First-principles data

ordered K1.5Li0.5HfS3 (No. 12); DFT (r2SCAN); electron density-of-states effective mass 1.3 m0; NC (300 K) 3.6e+19 per cm³; energy separation between the two lowest conduction bands 0.14 eV; mh* 1.0 m0; hole DOS effective mass 1.9 m0; hole effective density of states (Nv) at 300 K 6.5e+19 per cm³
C12H11Cl2HgNO3 (No. 2); r2SCAN+rVV10; electron density-of-states effective mass 7.6 m0; NC (300 K) 5.2e+20 per cm³; energy separation between the two lowest conduction bands 0.40 eV; mh* 17 m0; hole DOS effective mass 8.7 m0; hole effective density of states (Nv) at 300 K 6.4e+20 per cm³
LiFe2F6 (No. 102); r2SCAN+U; electron density-of-states effective mass 43 m0; NC (300 K) 7e+21 per cm³; energy distance to the next-lowest conduction band with the same spin orientation 0.04 eV; hole DOS effective mass 30 m0; hole effective density of states (Nv) at 300 K 4e+21 per cm³; energy offset ΔE to the next same-spin valence band 1.85 eV
Bi3O4F (No. 13); DFT (r2SCAN); electron density-of-states effective mass 0.50 m0; NC (300 K) 8.9e+18 per cm³; energy separation between the two lowest conduction bands 0.31 eV; mh* 2.4 m0; hole DOS effective mass 2.8 m0; hole effective density of states (Nv) at 300 K 1.2e+20 per cm³
RbMnP3O9 (No. 146); r2SCAN+U; electron density-of-states effective mass 0.55 m0; NC (300 K) 1e+19 per cm³; energy distance to the next-lowest conduction band with the same spin orientation 1.11 eV; mh* 29 m0; hole DOS effective mass 17 m0; hole effective density of states (Nv) at 300 K 1.7e+21 per cm³
Co4InO8 (No. 12); r2SCAN+U; electron density-of-states effective mass 5.8 m0; NC (300 K) 3.5e+20 per cm³; energy distance to the next-lowest conduction band with the same spin orientation 0.24 eV; mh* 3.1 m0; hole DOS effective mass 3.9 m0; hole effective density of states (Nv) at 300 K 1.9e+20 per cm³
Na2BaPbCl6 (No. 146); r2SCAN+rVV10; electron density-of-states effective mass 1.1 m0; NC (300 K) 2.8e+19 per cm³; energy separation between the two lowest conduction bands 0.82 eV; mh* 6.5 m0; hole DOS effective mass 12 m0; hole effective density of states (Nv) at 300 K 1.1e+21 per cm³
YCuZnP2 (No. 156); DFT (r2SCAN); electron density-of-states effective mass 1.1 m0; NC (300 K) 2.9e+19 per cm³; energy separation between the two lowest conduction bands 1.70 eV; mh* 0.27 m0; hole DOS effective mass 0.51 m0; hole effective density of states (Nv) at 300 K 9.1e+18 per cm³